First-principles data

DFT (LDA) predicts that Cu$_{7}$Ag (space group Fm$\bar{3}$m, No. 225) (constrained to the Pd$_{7}$Ag lattice) (remark: doubtful) has a shear modulus (Hill average) of 27.83 GPa, a Young's modulus (Hill average) of 69.91 GPa, an elastic constant C44 of 43.29 GPa, a Poisson's ratio (Hill average) of 0.256, a longitudinal speed of sound in a polycrystal of 3.253 km/s and a transverse speed of sound in a polycrystal of 1.862 km/s.